{"compound": "Ni2CoMoSi5 (100)", "space_group": "Imm2, No. 44", "system": "t_film = 5.7 Å", "method": "HSE06 hybrid DFT", "calculated electronic band gap [eV]": 0.0}
{"compound": "Cu4Mg2Ca", "system": "(100) thin film, approximately 8 Å thick, indexed in the unit cell of the ordered structure", "method": "HSE06 hybrid DFT", "calculated electronic band gap [eV]": 0.0}